First-principles data

[the study of doping limits (r²SCAN+rVV10, against HSE06's band edges)] In2Te2Se [Cc]: E_F − E_V at the p-type doping limit = 0.25 eV